DFT results

compound, symmetry, theory, remark, formation energy [eV per atom]
Ga4AlN2Sb3, R3m, r2SCAN, -, 0.1
NiCaGeSi2, I4mm, AM05, doubtful: it includes the strain energy of another functional's geometry, -0.5
AgCuPS4, I-4, HSE06, -, -0.2
LiTaTi2, P4/mmm, RPA@r2SCAN, doubtful: it includes the strain energy of another functional's geometry, 0.3
CuNi, Pm-3m, RPA@r2SCAN, -, 0.1
Sr2ZnO2Cl2, I4/mmm, optB86b-vdW, doubtful: it includes the strain energy of another functional's geometry, -2.5
HgAg2GeTe4, I-42m, PET-OMat-S (machine-learned potential), -, -0.1
zinc indium selenide, P-42m, HSE06, -, -0.7
HfGe3S2Se6, Pm, BEEF-vdW, -, -0.4
Sn2Ni, Fm-3m, r2SCAN, -, -0.1
Ge3Sn3Se2Te4, C2/m, r2SCAN, -, -0.2
MgGa2SeS2Te, P1, SevenNet-0 (machine-learned potential), -, -0.8
GaInNSb, Pmn21, PBEsol, -, 0.1
Ru2VNb, P4/mmm, PBEsol, -, -0.2
Pb2Be2PAs3, C2, MACE-MPA-0 (machine-learned potential), -, 0.0
YIn2ScN4, C2/m, LDA, doubtful: it includes the strain energy of another functional's geometry, -1.1